| crystal | symmetry | system | method | remark | result |
|---|---|---|---|---|---|
| luzonite-type Ga₃AlAs₄ | - | Feᵢ, an ordered alloy | HSE06 | - | distance from the Fe atom to its nearest neighbour, As (charge +2) 2.49 Å; distance from the Fe atom to its nearest neighbour, Ga (charge +1) 2.56 Å |
| amorphous InZnO_x (In/Zn = 5/1) | - | O atom (bonded to 2 In and 2 Zn; 3.19 Å from the defect) at an O vacancy (charge +2; the missing O was bonded to 2 In and 1 Zn; nearest metals Zn at 2.3 Å, In at 2.3 Å, In at 2.5 Å, Zn at 3.0 Å and Zn at 3.1 Å) | r²SCAN | such values missed their lab check; a learned potential made the glass | quadrupole coupling C_Q of ¹⁷O 3.04 MHz; field-gradient asymmetry η 0.32 |
| N₂* dissociation to 2 N* on Pt(111) | - | - | harmonic transition-state theory on RPBE//rev-vdW-DF2 | the reactant is unbound in this method, so this means little | log10 of the forward rate constant in s⁻¹ (200 °C) -24.8; log10 of the forward rate constant in s⁻¹ (300 °C) -18.4; log10 of the forward rate constant in s⁻¹ (400 °C) -14.0 |
| Mg-doped polar orthorhombic Hf₀.₅Zr₀.₅O₂ (Pca2₁) with Mg on 6.25% of cation sites and charge-compensating vacancies on 3.12% of O sites | - | clamped to the polar phase's (111) plane at +2% biaxial strain, in its own lowest orientation, one quasi-random Hf15Zr15Mg2O62 cell | LDA | not checked against measurements | shortest edge of the pseudocubic cell 5.044 Å; middle edge of the pseudocubic cell 5.074 Å; longest edge of the pseudocubic cell 5.168 Å |
| a single Ga adatom on bare θ-TaN(0001), ending in Ta | - | - | rev-vdW-DF2 | the same calculation in r2SCAN+rVV10 missed its lab check on barriers | hopping diffusion barrier in the easiest direction 0.201 eV |
| amorphous InZnO_x (In/Zn = 1/2) | - | H atom (neighbours Zn at 1.63 Å (which has 4 O), Zn at 1.71 Å (3 O); nearest O at 2.51 and 2.55 Å) at interstitial H (charge -1; as H on metal; nearest metals Zn at 1.6 Å, Zn at 1.7 Å, In at 2.8 Å, Zn at 2.8 Å and Zn at 3.3 Å) | HSE06 on r²SCAN geometries | such values missed their lab check, which had only other elements; a learned potential made the glass; usually not the lowest form at this charge | quadrupole coupling C_Q of ²H 0.046 MHz; field-gradient asymmetry η 0.84 |
| interstitial H near the interface of Al2O3 on 4H-SiC(0001) | - | 5.1 Å into the 4H-SiC from interface 2, the C face, (000-1), of 4H-SiC against Al2O3, bonded to 1 C + 1 Si at charge +1, bonded to 3 Si at charge -1 | HISS | one site in one model; a metastable level in HSE06; the same calculation in HSE06 missed its lab check | transition level above valence band of 4H-SiC (+1/0) 2.63 eV; transition level above valence band of 4H-SiC (0/-1) 1.61 eV |
| (2×1)-reconstructed silicon (100) surface with one chlorine atom bonded to each dimer atom | - | one impact of a neutral 25 eV Xe atom, incident along the normal, aimed at a point 0.1 Å from the highest Si atom, on a line that passes 0.75 Å from Cl 1.9 Å above the top and 0.10 Å from Si at the top, slab at 0 K | r²SCAN | not checked against measurements; one trajectory, not a mean | lasting energy change (of the relaxed slab and whatever left it, at rest, over the untouched slab and the free projectile) 5.14 eV |
| InGaZnO₄ | P2/m | Hf_In–V_Ga complex, with its cations ordered, on the In site with 6 O neighbours at a mean 2.19 Å, net spin 1 μB at charge +1 and 2 μB at charge 0, in a metastable form at charge +1 | HSE06 + one-dimensional multiphonon theory | may be a broken-symmetry spin state; one charge is never the lowest (negative U); the carrier's state changes on the way, so the curve is extrapolated; from an extrapolated curve; other routes probably dominate; such values missed their lab check badly, and real capture can be far faster | direct multiphonon capture cross-section at 300 K (electron capture at charge +1) 4.4e-21 cm²; direct multiphonon capture cross-section at 150 K (electron capture at charge +1) 1.5e-22 cm²; direct multiphonon capture cross-section at 450 K (electron capture at charge +1) 7.4e-20 cm²; direct multiphonon capture coefficient at 300 K (electron capture at charge +1) 1e-13 cm³/s; activation energy of the capture cross-section near 300 K (electron capture at charge +1) 0.17 eV |
| first activated complex formed as H₃PO₄ splits the silicon–oxygen bond of Si(OH)₂F-OSi(OH)₃ (a cluster mimicking SiO₂) in aqueous solution | - | 1 further explicit water, etchant at 1 mol/L, associative path; at this point: Si-O forms | B3LYP-D4/C-PCM | - | Si-O distance (bond to the leaving group) 1.642 Å; magnitude of the imaginary frequency 78 cm-1; Si-O distance (forming bond) 2.088 Å; angle between the forming bond and the bond to the leaving group 86 degrees |
| Si₃N₄ | P6₃/m | (101̄0) cleavage through a layer of interstitial H, β-Si3N4-type structure, 9.06 H per nm² or 2 per primitive cell of the plane, neutral cell, cut between atomic planes 1.24 Å apart, with Si outermost on both sides, with H in the crystal before cleaving | r²SCAN | - | Bader charge of H -0.01 e; shortest H-H distance 0.733 Å; expansion normal to the sheet 0.05 Å |
| Ir(hfac)(CO)2 adsorbed on Ir(111) precovered with 6.2 CH3 per nm² | - | 1.61 nm² cell, hfac: hexafluoroacetylacetonate | RPBE//rev-vdW-DF2 | the same calculation in rev-vdW-DF2 missed its lab check on clean surfaces | adsorption energy (negative if bound) 1.07 eV; change in adsorption energy from the clean surface (positive if weaker) 1.14 eV |
| otherwise clean Ge(001)-2×1, strained by −3.0% in its plane | - | reaction SiH3* → SiH2* + H* (decomposition of an adsorbed fragment; the group's H moves to a surface Ge atom that is three or more bonds from its site, and its Si atom bonds to a surface Ge atom that is two bonds from its site) at the two atoms of one dimer (Ge-SiH3 and Ge-H), 2.41 nm² cell | RPBE//r²SCAN+rVV10 | not checked against measurements | reaction energy (to the product, at the best site found) -0.04 eV |
| amorphous GaZnO_x (Ga/Zn = 1/1) | - | Ga atom (bonded to 4 O; 3.85 Å from the defect) at interstitial H (charge +1; as a hydroxyl; nearest metals Zn at 2.5 Å, Ga at 2.5 Å, Ga at 2.5 Å, Ga at 2.6 Å and Zn at 2.8 Å) | r²SCAN | such values missed their lab check; a learned potential made the glass; includes a lasting rearrangement of the glass | quadrupole coupling C_Q of ⁷¹Ga 11.7 MHz; field-gradient asymmetry η 0.80 |
| reaction AlH3(N(CH3)3)* → AlH3* + N(CH3)3* on Al-terminated Al3Ti(110) precovered with 17.1 Al per nm² | - | 1.4 nm² cell | harmonic transition-state theory on rev-vdW-DF2 | this method missed its lab check on clean surfaces' barriers; may be too fast, as any rise to the separated fragments isn't counted | log10 of the forward rate constant in s⁻¹ (200 °C) 5.5; log10 of the forward rate constant in s⁻¹ (300 °C) 6.9; log10 of the forward rate constant in s⁻¹ (400 °C) 7.9; log10 of the reaction probability per collision from the gas (300 °C) -3.2 |
| zinc-blende GaAs | - | Pd_Ga, charge 0, spin 3/2, about Td symmetry, nucleus: Ga with 4 As at 2.45 Å, 8.01 Å from the atom with the most spin, mean of 12 alike | DD-PBE0 on HSE06 geometries | the ground state is unsure | net spin on the atom (in its Voronoi cell) 0.007 electrons |
| hydroxylated α-cristobalite SiO₂(101) (single silanols, 4.9 OH/nm²) | - | Al atom (bonded to 3 N, and to O of the surface) of intact adsorbed Al(NEt2)3, coverage 0.61 per nm² | r²SCAN on r²SCAN+rVV10 geometries | at best metastable, as a reacted form is lower | Bader charge of Al (ground state) 2.42 e; Bader charge of Al (with the core hole, counting its charge) 2.73 e; adsorbate's gain of Bader electrons with the core hole (which overstates the charge transfer) 0.15 |
| interstitial H near the interface of amorphous HfO2 on monolayer WSe2 | - | 0.3 Å into the monolayer WSe2 from interface 1, bonded to 1 O at charge +1, bonded to 1 Hf at charge -1, Fermi level at the VBM of monolayer WSe2, against H2 molecules | HISS | one site in one model; not checked against measurements | formation energy (charge +1) -1.48 eV; formation energy (charge -1) 1.93 eV |
| hexagonal Ru | #194 | interstitial carbon paired with off-centre substitutional chlorine on the ruthenium site, 96-site supercell, C–Cl distance 4.78 Å, no shared host neighbors, C coordinated by 6 Ru and Cl by 3 Ru | r²SCAN | - | change in the relaxation volume on pairing -0.7 Å³; largest displacement of a host atom 0.18 Å; Bader charge of C -0.81 e; shortest C-Ru distance 1.94 Å; Bader charge of Cl -0.48 e; shortest Cl-Ru distance 2.30 Å |
| reaction Co(iPr-amd)2* → Co(CH3CH(CH3)NC(CH2)NCH(CH3)CH3)(iPr-amd)* + H* on Si-terminated CoSi2(111) precovered with 0.7 iPr-amd per nm² | - | 1.49 nm² cell, iPr-amd: N,N'-diisopropylacetamidinate | rev-vdW-DF2 | the barrier may be far too high, as the path may not begin at the reactant's lowest pose | C-H distance in the transition state (breaking bond) 1.73 Å; magnitude of the transition state's imaginary frequency (rigid slab) 973 cm-1; net Bader charge on the adsorbate in the transition state -0.16 e; zero-point correction to the forward barrier -0.32 eV |
| 4H-SiC | - | C_Si–Ti_Si complex, 4H polytype, charge -1, spin 1/2, on the quasi-cubic site of Si and the quasi-cubic site of Si, about C1 symmetry, nucleus: Si with 4 C at 1.84 to 1.90 Å, 3.17 Å from the atom with the most spin | HSE06 | - | net spin on the atom (in its Voronoi cell) 0.009 electrons; net s spin on the atom (in its PAW sphere) 0.003 electrons; net p spin on the atom (in its PAW sphere) 0.004 electrons |
| one Ti adatom at the A step of Hf(0001), the step with a square microfacet | - | - | RPBE | the slab's magnetism may be an artefact | energy at the step's foot relative to the terrace -0.663 eV |
| bare MgO(100) | - | F atom (bonded to Mg of the surface; one of 2 alike) of reacted NF3 (split into FN (on Mg and O) and 2 × F (on Mg)), coverage 0.71 per nm² | PBEsol ΔSCF on r²SCAN+rVV10 geometries | its lab check passed, but had no case like this; other products may be lower; less sure, as electrons probably drifted into a level that the hole pulls down | core-level F 1s binding energy (from the vacuum level of the adsorbate-free surface, calibrated to one measured line) 686.96 eV |
| MgZnO₂(Pmc21):Nb_Mg 12.5%, 2.6×10²¹ cm⁻³ | - | ordered alloy, periodic array of neutral dopants, at the undoped r2SCAN lattice, no spin-orbit coupling | r²SCAN | not checked against measurements | shift of the valence band edge on doping (aligned at the host's cores) -0.140 eV; spectral weight kept by the valence band edge 89 %; share of the valence band edge on Nb 0.7 %; spin splitting of the valence band edge (minority minus majority) 0.021 eV; shift of the conduction band edge on doping (aligned at the host's cores) -0.121 eV; spectral weight kept by the conduction band edge 96 % |